First-principles data

Within LDA, a sheet of Ga3As2N (on the lattice of Ga3P2N) is found to have an ionization energy of 4.75 eV.